Simulation summary

Calculations on the encounter complex for gas-phase conversion of NbH3Cl2 and AlH3 into NbH4Cl and AlH2Cl by ligand exchange (singlet) with PBE0-D3(BJ)//ωB97X-D3(BJ) (remark: not checked against measurements) yield an enthalpy relative to the separated reactants at 298 K of -145.6 kJ mol⁻¹.
With PBE0-D3(BJ), we obtain for the gas-phase reaction [Y(OMe)3]2 → 2 Y(OMe)3 (remark: not checked against measurements) a reaction entropy change at 298 K, 1 bar of 195 J/(mol K).
Calculations on an In atom (neighbours O at 2.08, 2.12, 2.12, 2.23 and 2.31 Å; nearest metal Ga at 3.03 Å; 2.24 Å from the defect) at an O vacancy (charge +2; the missing O was bonded to 1 In, 1 Ga and 1 Zn; nearest metals In at 2.2 Å, Ga at 2.5 Å, Zn at 2.7 Å, Zn at 2.7 Å and In at 3.5 Å) in In-Ga-Zn oxide (amorphous, 3:2:1 metal atomic ratio) with HSE06 ΔSCF on r2SCAN geometries (remark: not checked against measurements; a learned potential made the glass; without the cell's charged background, about 0.2 eV higher per unit of positive charge) yield a ΔBE(In 3d) relative to the In mean in the defect-free film of 0.76 eV.
With r2SCAN+rVV10, we obtain for an isolated slab with 2 metal-atom layers built from bulk ferroelectric Pca21 HfO2 in the (111) orientation (polar axis c, with 4 × (O replaced by 2 F) on each face per 45 Å² cell) (remark: the same calculation in HSE06 missed its lab check; it may have no barrier to the lower form; only metastable; the k-mesh can miss a band edge) a bulk-based ionization potential (IP) of the positive polar face of 9.82 eV and a bulk-referenced IP on the negative side of the polarization of 10.23 eV.
With harmonic transition-state theory on rev-vdW-DF2, we obtain for the reaction HCl* → Cl* + H* on Ru/Si-terminated CsCl-type RuSi(110) precovered with 3.1 Cl per nm² (0.97 nm² cell) (remark: this method missed its lab check on clean surfaces' barriers) a log10 kb (s⁻¹ per site, unit coverages) at 300 °C of 4.7.
With DFT-r2SCAN, we obtain for the S-S pair (S_Si–S_Si) in diamond cubic elemental silicon (net spin 0 μB at charge +2 and 1 μB at charge +1) (remark: depends on the cell's size; such values missed their lab check) a 0 K emission peak width (FWHM) for capture of a CBM electron by the +2 charge state of 0.05 eV and an emission linewidth at 0 K for hole capture by the +1 charge state of 0.05 eV.
With DFT-r2SCAN, we obtain for an In atom (bonded to 5 O; 2.83 Å from the defect) at an O vacancy (charge +2; the missing O was bonded to 2 In and 2 Zn; nearest metals Zn at 2.4 Å, In at 2.5 Å, Zn at 2.7 Å, In at 2.8 Å and Zn at 2.9 Å) in amorphous In-Zn oxide (In:Zn = 1:1) (remark: not checked against measurements; a learned potential made the glass; without the cell's charged background, about 0.2 eV higher per unit of positive charge; with the core hole its sign may differ) an In 1s XPS binding energy shift (initial-state approximation) referenced to the mean of all In sites in the defect-free film of 0.13 eV and an In 1s binding energy shift in the initial-state approximation, relative to the same atom without the defect of 0.17 eV.
With r2SCAN on r2SCAN+rVV10 geometries, we obtain for the reaction Ta-N + CH3OH → Ta-OCH3 + H-N of one molecule with one Ta-N bond in vitreous Ta3N5 (at one 2.2 Å bond picked as typical, with the attacked Ta bonded to 6 N, and the leaving N to 4 Ta at angles of 97°, 112° and 122° to the bond) (remark: the same calculation in r2SCAN+rVV10 missed its lab check on reaction energies; a learned potential made the glass; other bonds change too; the search is unsure in glasses with a metal; the molecule splits at another bond first) a reaction energy ΔE referenced to the isolated molecule and the bare glass, negative if favorable of 4.43 eV.
With r2SCAN-D4//ωB97X-D3(BJ), we obtain for the gas-phase dissociative electron attachment e⁻ + Cu(thd)2 → Cu(thd) + thd⁻ (thd: 2,2,6,6-tetramethyl-3,5-heptanedionato) (remark: not checked against measurements) a thermochemical onset at 0 K of 0.85 eV.
Calculations on Cd/1H-WSe2 free-standing monolayer with a four-Se vacancy cluster made of two adjacent empty columns (one Cd atom) (at its deepest site) with r2SCAN+rVV10 yield an atom-to-midplane distance of the sheet of 2.03 Å, a net atomic charge of Cd from Bader analysis of 0.36 e, a site-projected moment of Cd (Hirshfeld scheme) of 0.00 μB, a M_tot of 0.0 μB, a shortest cadmium–tungsten distance of 2.74 Å and a shortest cadmium–selenium distance of 2.77 Å.
Calculations on an In atom (neighbours O at 2.03, 2.05, 2.07 and 2.07 Å; nearest metal Zn at 3.27 Å; 2.26 Å from the defect) at an O vacancy (charge +2; the missing O was bonded to 2 In, 1 Ga and 1 Zn; nearest metals Ga at 2.1 Å, In at 2.3 Å, Zn at 2.6 Å, In at 3.1 Å and Zn at 3.3 Å) in In-Ga-Zn oxide (amorphous, 1:2:1 metal atomic ratio) with HSE06 ΔSCF on r2SCAN geometries (remark: not checked against measurements; a learned potential made the glass; without the cell's charged background, about 0.2 eV higher per unit of positive charge) yield a ΔBE(In 3d) relative to the In mean in the defect-free film of 0.62 eV.
Calculations on Ni diffusion via vacancies in cubic columbium carbide [#225] (on C's site, paired with a vacancy of C) with DFT-r2SCAN yield a Bader charge of Ni in the lowest-energy configuration of -1.08 e, a m_Ni, lowest-energy state of 0 μB, a ground-state relaxation volume of 6.6 Å3 and a nearest nickel-niobium separation in the lowest-energy state of 2.39 Å.
With DFT-HSE06, we obtain for a Mo substitutional on In in zinc-blende indium monophosphide (net spin 2 μB at charge +1 and 1 μB at charge 0) (remark: such energies were too low in their lab check) a vertical emission energy for radiative capture of an electron by the defect in charge state +1 of 0.21 eV, a vertical electron photoionization energy of the defect in charge state 0 of 0.40 eV, a vertical PL energy, valence band hole captured by the defect at q = 0 of 0.95 eV and a vertical photoionization energy for hole emission from charge state +1 of 1.14 eV.
With DFT-r2SCAN, we obtain for an In atom (bonded to 6 O at 2.13 to 2.30 Å) in amorphous oxide of In and Zn in the atomic ratio 5:1 (defect-free, quenched sample 5) (remark: such values missed their lab check, which had only other elements; a learned potential made the glass) a ¹¹⁵In C_Q of 144 MHz and an electric-field-gradient (EFG) asymmetry η of 0.33.
With DD-PBE0 on HSE06 geometries, we obtain for the Ta-Hf pair (Ta_Zr–Hf_Zr) in m-zirconium(IV) oxide (charge 0, spin 1/2, about C1 symmetry, nucleus: Ta with 7 O at 2.01 to 2.24 Å, part of the defect and with the most spin) (remark: transition-metal guests' couplings missed their lab check; the orbital term is left out, and may be large; the isotropic part lacks core polarization) a tantalum-181 axial hyperfine constant (A∥ − a)/2 of 78.0 MHz.
Calculations on gaseous Cu(acac)(PMe3) (name: (acetylacetonato)(trimethylphosphine)copper) with ωB97M-V//ωB97X-D3(BJ) (remark: not checked against measurements; the double hybrid and the other functionals disagree) yield a vertical ionization potential of 7.23 eV and an adiabatic ionisation energy of 6.62 eV.
With DFT-r2SCAN, we obtain for the S interstitial in orthorhombic zirconium disilicide [#63] (S takes a site of Si and pushes that atom out, under 1 bar of S2, if no compound forms) (remark: not checked against measurements) a base-10 logarithm of the solid solubility of sulfur at 100 °C in atoms per matrix atom of -39.6, a base-10 logarithm of the solid solubility of sulfur at 400 °C in atoms per matrix atom of -23.9 and a base-10 logarithm of the solid solubility of sulfur at 800 °C in atoms per matrix atom of -16.6.
With r2SCAN+rVV10, we obtain for monoclinic (P21/c) HfO2 with Ba on 6.25% of the cation sites and compensating vacancies on 3.12% of the O sites (clamped to the polar phase's (111) plane at +2% biaxial strain, in its own lowest orientation, one quasi-random Hf30Ba2O62 cell) (remark: the monoclinic phase is strongly distorted) a mean Born effective charge on Ba atoms of 2.80 e, a mean Born effective charge on Hf atoms of 5.14 e and a mean Born effective charge on O atoms of -2.58 e.
Calculations on F at the Σ9 (114)[1-10] symmetric tilt grain boundary in bcc W (interstitial, 2.35 solute atoms per nm²) with PBEsol + Landauer transport (remark: the same calculation in r2SCAN missed its lab check on pure metals' clean boundaries; the functionals differ widely on the added resistance; may not be converged) yield a ΔγGB (specific resistance change from the clean GB) of 0.32 fΩ m², a RA product of 1.55 fΩ m², a mean electron reflection probability of 59.5 % and a Landauer conductance per unit cross-sectional area of 0.3849 ×10¹⁵ S/m².
Calculations on a Zn atom (bonded to 4 O; 3.29 Å from the defect) at an O vacancy holding one H (charge -1; as H on metal; the missing O was bonded to 1 Ga and 2 Zn; nearest metals Ga at 1.5 Å, Zn at 1.5 Å, Zn at 1.9 Å, Zn at 3.1 Å and Zn at 3.2 Å) in amorphous oxide of Ga and Zn in the atomic ratio 1:5 with DFT-r2SCAN (remark: not checked against measurements; a learned potential made the glass; it may ionize in a larger cell; metals trap two of the electrons, and in HSE06 such forms are almost never as stable as charge +1; without the cell's charged background, about 0.2 eV higher per unit of positive charge; with the core hole its sign may differ) yield a Zn 1s XPS binding energy shift (initial-state approximation) referenced to the mean of all Zn sites in the defect-free film of -0.78 eV and a Zn 1s binding energy shift in the initial-state approximation, relative to the same atom without the defect of -0.02 eV.
Calculations on a Zn atom (bonded to 4 O; 3.93 Å from the defect) at two interstitial H from a split H2 (charge 0; as one H on metal and a hydroxyl; the metals nearest to either H are Zn at 1.6 Å, Zn at 1.7 Å, Zn at 2.5 Å, Zn at 2.5 Å and In at 2.7 Å) in amorphous oxide of In and Zn in the atomic ratio 1:3 with DFT-r2SCAN (remark: not checked against measurements; a learned potential made the glass; includes a lasting rearrangement of the glass; with the core hole its sign may differ) yield a Zn 1s XPS binding energy shift (initial-state approximation) referenced to the mean of all Zn sites in the defect-free film of 0.30 eV and a Zn 1s binding energy shift in the initial-state approximation, relative to the same atom without the defect of 0.01 eV.
Calculations on an O atom (neighbours Zn at 2.07 Å (which has 3 O), Zn at 2.07 Å (4 O), Zn at 2.11 Å (5 O), Zn at 2.13 Å (5 O), Zn at 2.32 Å (5 O); 2.67 Å from the defect) at an O vacancy (charge 0; the missing O was bonded to 4 Zn; nearest metals Zn at 1.4 Å, Zn at 1.6 Å, Zn at 1.7 Å, Zn at 2.3 Å and Zn at 3.1 Å) in amorphous In-Zn oxide (In:Zn = 1:2) with r2SCAN ΔSCF (remark: not checked against measurements; a learned potential made the glass) yield a ΔBE(O 1s) relative to the O mean in the defect-free film of -0.18 eV.
With transition-state theory on RPBE//r2SCAN+rVV10, we obtain for the reaction N-Ta(NH2)2(NMe2)2* + NH3 → N-Ta(NH2)3(NMe2)* + HNMe2 (co-reactant's ligand exchange; following N-H* + Ta(NMe2)5 → N-Ta(NMe2)4* + HNMe2 and then N-Ta(NMe2)4* + NH3 → N-Ta(NH2)(NMe2)3* + HNMe2 and then N-Ta(NH2)(NMe2)3* + NH3 → N-Ta(NH2)2(NMe2)2* + HNMe2; the grafted Ta is bonded to one NH of the surface) on β-Si3N4(0001) surface with 6.0 NH2/nm² and 6.0 NH/nm² (1.50 nm² cell) (remark: r2SCAN+rVV10 missed its lab check on barriers) a log10 of the barrier-crossing rate in s⁻¹ per vacant site from the gas phase at 100 °C and 1 Torr of -13.0, a log10 of the barrier-crossing rate in s⁻¹ per vacant site from the gas phase at 200 °C and 1 Torr of -9.9, a log10 of the barrier-crossing rate in s⁻¹ per vacant site from the gas phase at 300 °C and 1 Torr of -7.8 and a log10 of the barrier-crossing rate in s⁻¹ per vacant site from the gas phase at 400 °C and 1 Torr of -6.3.
With r2SCAN on r2SCAN+rVV10 geometries, we obtain for the reaction Si-O + NH3 → Si-NH2 + H-O of one molecule with one Si-O bond in vitreous TiSi2O6 (at one 1.61 Å bond picked as typical, with the attacked Si bonded to 4 O, and the leaving O to 2 Si at an angle of 134° to the bond) (remark: barely checked against measurements; a learned potential made the glass; other bonds change too; probably about 0.2 eV too low, to judge by coupled cluster on molecules; the search is unsure in glasses with a metal; includes the molecule's move from another atom, where it may react more easily; the attacked bond doesn't fully break) an ETS − E(lowest state of the molecule beside the bond) of 2.79 eV.